formula	case	theory	remark	result
low-cristobalite SiO2(101) carrying 4.9 single silanol (≡Si–OH) sites per nm²	etch step H(g) → H (on the site's own Si), with the surface's Si-C parted (the first reaction of H• near the Si-O back bond of (*CH2)2(*O)SiF; CH2 in place of two of the site's O neighbours), 1.63 nm² cell	r2SCAN+rVV10	this method missed its lab check on barriers; another bond may react more easily; semilocal DFT tends to lower or remove radicals' barriers	activation barrier (from the adsorbed state) 0.67 eV; transition-state energy (relative to the separated reactants) 0.57 eV; reverse barrier 0.54 eV
amorphous Si3N4 with 4.3 NH2 and 4.3 NH per nm²	reaction N-H* + InMe3 → N-InMe2* + CH4 (first ligand exchange), 1.16 nm² cell	RPBE//r2SCAN+rVV10	r2SCAN+rVV10 missed its lab check on barriers; its edge-sharing tetrahedra may be unusually reactive; one patch of a glass that a learned potential made	activation barrier (from the adsorbed state) 1.01 eV; transition-state energy (relative to the separated reactants) 1.05 eV; reverse barrier (from the adsorbed products) 1.70 eV; overall barrier (largest rise from any state to a later one, desorption included) 1.05 eV
H-covered Ge(111)	reaction Ga(CH3)3(g) + H* → Ga(CH3)2* + CH4(g) (exchange with a surface group; the two bonds swap partners) at a surface Ge atom, 1.25 nm² cell	r2SCAN+rVV10	not checked against measurements	activation barrier (from the adsorbed state) 0.93 eV; transition-state energy (relative to the separated reactants) 0.52 eV; reverse barrier (from the adsorbed products) 1.80 eV; overall barrier (largest rise from any state to a later one, desorption included) 0.93 eV
Si(100)-(2×1), with one Cl on each dimer atom	etch step (*Si)2(*SiCl)SiCl + H2O(g) → (*Si)2SiCl(OH) + *SiHCl (H2O breaking the Si-Si dimer bond), 1.18 nm² cell	r2SCAN+rVV10	this method missed its lab check on barriers	activation barrier (from the adsorbed state) 1.56 eV; overall barrier (largest rise from any state to a later one) 1.56 eV